* CrNbRuSe6 (Pc, #7): r²SCAN+rVV10 heat of formation -0.70 eV per atom
* Nb7Fe8Sb8 (F-43m): DFT (r2SCAN) heat of formation -0.15 eV per atom
* SrNb2O5 (P2/m, #10): DFT (r2SCAN) heat of formation -3.00 eV per atom
* Fe2SeS2 (P21/c): r²SCAN+rVV10 heat of formation -0.42 eV per atom
* Co3Ni (Pmmn): DFT (r2SCAN) heat of formation -0.01 eV per atom
* Ti3PtP2 (Pm, #6): r²SCAN+rVV10 heat of formation -1.16 eV per atom
* MnCo7Ga3Al3 (R3, #146): DFT (r2SCAN) heat of formation -0.33 eV per atom
* NiW2O6 (P42/mnm, #136): r²SCAN+U heat of formation -1.96 eV per atom